Simulation summary

wurtzite GaN in P63mc, B on Ga's site next to a vacancy of N, charge +1, C3v symmetry, local vibrational mode: the 4th highest of 5, in a phonon gap
functional: r2SCAN
mode kinetic energy fraction on the defect B: 0.27
fraction of the mode's kinetic energy on an N atom 1.53 Å from the defect's B (largest fraction among 3 such atoms): 0.19
fraction of the mode's kinetic energy on an N atom 1.53 Å from the defect's B (2nd largest fraction among 3 such atoms): 0.18
mode kinetic energy fraction on N at 1.53 Å from the defect B atom (3rd highest value among 3 such neighbors): 0.17
angle between the c axis and the displacement of the defect B atom: 3 deg